Task: estimate the r²SCAN+rVV10 result for amorphous Si oxynitride with 27% N (remark: a learned potential made the glass).
Answer: harmonic specific heat at 100 K 0.221 J g⁻¹ K⁻¹, harmonic specific heat at 150 K 0.373 J g⁻¹ K⁻¹, harmonic specific heat at 200 K 0.506 J g⁻¹ K⁻¹, harmonic specific heat at 250 K 0.620 J g⁻¹ K⁻¹, harmonic specific heat at 300 K 0.717 J g⁻¹ K⁻¹ and harmonic specific heat at 400 K 0.865 J g⁻¹ K⁻¹

Q: What does DFT (r2SCAN) give for amorphous Zr–Ta–Si–N (50 at.% Zr, 10 at.% Ta, 5 at.% Si and 35 at.% N) (remark: a learned potential made the glass)?
A: The Kubo–Greenwood electrical resistivity at 300 K is 280 micro-ohm cm.

Task: estimate the r²SCAN+rVV10 result for amorphous HfSiBaAlOx (Hf:Si:Ba:Al = 67:14:13:6) (remark: a learned potential made the glass; this method failed its lab check; its conductivities tend to be low).
Answer: 100 K thermal conductivity by the Allen-Feldman (AF) method 0.336 W/(m·K), 150 K thermal conductivity by the Allen-Feldman (AF) method 0.454 W/(m·K), 200 K thermal conductivity by the Allen-Feldman (AF) method 0.543 W/(m·K), 250 K thermal conductivity by the Allen-Feldman (AF) method 0.610 W/(m·K), 400 K thermal conductivity by the Allen-Feldman (AF) method 0.719 W/(m·K) and 500 K thermal conductivity by the Allen-Feldman (AF) method 0.753 W/(m·K)

Task: estimate the r²SCAN+rVV10 result for amorphous B0.648N0.352:H (12 at.% H, 2.640 g/cc) (remark: a learned potential made the glass; this method failed its lab check; its conductivities tend to be low).
Answer: 600 K thermal conductivity by the Allen-Feldman (AF) method 2.78 W/(m·K)